pyrochlore cadmium pyroantimonate by PBEsol -> formation energy -1.44 eV atom⁻¹
Hf2SSeTe2 in P3m1 by rSCAN (remark: doubtful: it includes the strain energy of another functional's geometry) -> formation energy -1.32 eV atom⁻¹
Mn2PCl in R3m by PBE -> formation energy -0.40 eV atom⁻¹
Al2ScB2N5 in R3m by r2SCAN -> formation energy -1.05 eV atom⁻¹
LaTaO4 (lanthanum orthotantalate) in P21 by PBEsol -> formation energy -3.21 eV atom⁻¹
ReTiS4 in P-6m2 by PBE (remark: doubtful: it includes the strain energy of another functional's geometry) -> formation energy -0.76 eV atom⁻¹
Ti2NbMoSi4 in Pmm2 by vdW-DF-cx -> formation energy -0.44 eV atom⁻¹
SnTi3C4 in P-43m by LDA -> formation energy 0.16 eV atom⁻¹
orthorhombic ZnSiN2 in Pna21 by PET-OMAD-S (machine-learned potential) -> formation energy -0.93 eV atom⁻¹
Al2Ni in I4/mmm by MACE-MPA-0 (machine-learned potential) -> formation energy -0.38 eV atom⁻¹
PtSTe in P-6m2 by PBE+D3(BJ) -> formation energy -0.01 eV atom⁻¹
MoLi6O6 in R-3 by PBEsol -> formation energy -2.01 eV atom⁻¹
TiCdH3F3 in Pmmm by PBE (remark: doubtful: it includes the strain energy of another functional's geometry) -> formation energy -1.42 eV atom⁻¹
SiGe in Pmma by PBE -> formation energy 0.02 eV atom⁻¹
Cu5ClBr4 in I4/mmm by PBEsol+D3 -> formation energy -0.24 eV atom⁻¹
Mg4CdTe5 in R3m by r2SCAN -> formation energy -0.96 eV atom⁻¹
AlNbO4 (aluminum orthoniobate) in P-4m2 by PBE -> formation energy -2.61 eV atom⁻¹
SnGe3 in P63mc by revPBE (remark: doubtful: it includes the strain energy of another functional's geometry) -> formation energy 0.08 eV atom⁻¹
Sb2Sr2ZnFe2O8 in I4/mmm by optB88-vdW (remark: doubtful: it includes the strain energy of another functional's geometry) -> formation energy -1.84 eV atom⁻¹
AlIn3P2N2 in Imm2 by LDA (remark: doubtful: it includes the strain energy of another functional's geometry) -> formation energy -0.30 eV atom⁻¹
ZrCu2P2 in P-3m1 by PET-OMAD-S (machine-learned potential) -> formation energy -0.73 eV atom⁻¹
Fe3Mn3O8 in R-3m by r2SCAN (remark: not the ground state; doubtful: it includes the strain energy of another functional's geometry) -> formation energy -1.77 eV atom⁻¹
WCrCN in R3m by AM05 (remark: doubtful: it includes the strain energy of another functional's geometry) -> formation energy -0.21 eV atom⁻¹
Ta3Ca2NaO10 in P4/mmm by PBE -> formation energy -2.82 eV atom⁻¹
ZrTi2MnO6 in R3 by r2SCAN (remark: doubtful: it includes the strain energy of another functional's geometry) -> formation energy -3.02 eV atom⁻¹
GaCuSeTe in P3m1 by PBEsol -> formation energy -0.28 eV atom⁻¹
Al3PAs2 in I-4m2 by PET-OMAD-S (machine-learned potential) -> formation energy -0.47 eV atom⁻¹
SnInLa4Si4 in P4/m by SevenNet-0 (machine-learned potential) -> formation energy -0.73 eV atom⁻¹
VW2N3 in Pmn21 by PET-OMat-S (machine-learned potential) -> formation energy -0.62 eV atom⁻¹
CdCl2 (cadmium dichloride), two-dimensional (2D) nanosheet by SCAN -> formation energy -1.32 eV atom⁻¹
Y3AlO6 in Cm by r2SCAN (remark: doubtful: it includes the strain energy of another functional's geometry) -> formation energy -3.53 eV atom⁻¹
SnPbO2Se in P4/mmm by PBEsol -> formation energy -0.83 eV atom⁻¹